Simulation summary

Q: What does DFT-PBEsol give for GeSi10C (#156) ((0001) plane strained biaxially by -1%) (remark: without LO-TO splitting)?
A: The highest-frequency Γ mode without LO–TO splitting is 719 cm^-1.